Computed values

NiMnTc2O6 (R3) | r2SCAN linear response | spin-wave stiffness D from linear response 2767 meV Å²